First-principles data

[r²SCAN] Si (Fd-3m), Rh substituting for Si at the vacancy-type Frank partial dislocation, Burgers vector 1/3⟨111⟩, line along ⟨110⟩, fault plane (111), core structure: 5/7 ring, with every atom fourfold, one defect per 15.4 Å of line: shortest interatomic distance to Rh at the core in charge state 0 = 2.26 Å, Löwdin atomic charge of Rh at the dislocation core (defect charge state 0) = 0.20 e, Hirshfeld magnetic moment of Rh at the dislocation core in charge state 0 = 0.17 μB, distance from the dislocation core center to the most stable site, q = 0 = 1.1 Å, Voronoi excess volume, before segregation, of its most favourable core site at charge 0 = -5.0 %